When Ba₂SrGa₂Al₃ in P6₃/mmc is calculated with DFT (r2SCAN), the d_NN(Ga–Al) is 2.71 Å, the d_NN(Ba–Ga) is 3.38 Å and the d_NN(Sr–Ga) is 3.75 Å.
When Sr2Pd4Sn3Bi in P-4m2 is calculated with DFT (r2SCAN), the d_NN(Pd–Sn) is 2.65 Å, the d_NN(Pd–Bi) is 2.78 Å and the d_NN(Sr–Pd) is 3.50 Å.
We ran DFT (r2SCAN) on Nb-1212 (Sr₂GdCu₂NbO₈) in I4/mcm and found that its d_NN(Cu–O) is 1.94 Å, its d_NN(Nb–O) is 1.95 Å, its d_NN(Gd–O) is 2.41 Å and its d_NN(Sr–O) is 2.72 Å.
We ran r2SCAN+rVV10 on AgBiMgTe₃ in P2₁/m and found that its NN Ag–Ag separation is 2.73 Å, its d_NN(Ag–Te) is 2.76 Å, its d_NN(Mg–Te) is 2.77 Å and its d_NN(Bi–Te) is 2.99 Å.